Simulation summary

Co2 Pd1(100) slab (Immm), t<sub>film</sub> = 5.2 Å by DFT (PBEsol) → average DOS within approximately ±0.2 eV of the Fermi level 1.113 states/eV per atom, spin polarization ratio near the Fermi energy -65.72 %, maximum local spin moment 1.984 μB
Fe1 Ni1 Pd1 (Imm2) by DFT-LDA → average DOS within approximately ±0.2 eV of the Fermi level 0.752 states/eV per atom, mean Fermi speed 3.643 10⁵ m/s, spin polarization ratio near the Fermi energy -56.46 %, maximum local spin moment 2.821 μB
L10 PdPt (P4/mmm) by DFT (PBE) → average DOS within approximately ±0.2 eV of the Fermi level 1.899 states/eV per atom, mean Fermi speed 3.223 10⁵ m/s
Ni2 Ru1 Si6(10-10) slab (P-3m1), t<sub>film</sub> = 13.3 Å by BLYP → average DOS within approximately ±0.2 eV of the Fermi level 0.321 states/eV per atom
Hf1 Pt1 Se3 Te1 (Pm), freestanding sheet, 1-layer by r2SCAN+D3(BJ) → average DOS within approximately ±0.2 eV of the Fermi level 0.183 states/eV per atom
RuCo4 (C2/m), (001) surface, 10.5 Å film by r2SCAN meta-GGA → average DOS within approximately ±0.2 eV of the Fermi level 0.906 states/eV per atom, spin polarization ratio near the Fermi energy -33.54 %, maximum local spin moment 2.014 μB
V2RuCoSi2 (Pmn21), (100) surface, 3.7 Å film by RPBE → average DOS within approximately ±0.2 eV of the Fermi level 1.018 states/eV per atom
C11b Hf<sub>2</sub>Cu(110) slab, t<sub>film</sub> = 11.0 Å by revPBE → average DOS within approximately ±0.2 eV of the Fermi level 0.905 states/eV per atom